First-principles data

Bi2BrCl2I3, sheet; PET-MAD-S 1.6+D3(BJ) (machine-learned potential); ΔE_mix vs. isostructural 2D Bi₂Br₃I₃ and 2D Bi₂Cl₃I₃ 0.191 meV/atom